First-principles data

The (111) surface of orthorhombic Y-Cu-Ag compound Y2Cu2Ag in Cmmm was studied in r2SCAN, where its work function Φ equals 3.5 eV.